Computed values

We ran r2SCAN on Sc₃Zr₂Co₄Pd₆Al₅ (No. 119) and found that its calculated band gap is 0.00 eV.